Computed values

When the Sc₄Pd₂AuGa (101̄0) surface [R3̄m] (6.7 Å film) is calculated with DFT-HSE06, the density of states N(E) averaged over approximately E_F ± 0.2 eV is 0.458 states/eV per atom. We ran DFT-PBEsol on a film, in (100) orientation, of Ba₂As (about 10 Å thick) and found that its density of states N(E) averaged over approximately E_F ± 0.2 eV is 0.680 states/eV per atom. When the Ti₄Ru (112̄0) surface [R3̄m] (8.8 Å film) is calculated with TM, the density of states N(E) averaged over approximately E_F ± 0.2 eV is 1.258 states/eV per atom. We ran DFT-r2SCAN on the MgPd₂Zn (110) surface [P4/mmm] (4.2 Å film) (remark: doubtful) and found that its density of states N(E) averaged over approximately E_F ± 0.2 eV is 0.481 states/eV per atom.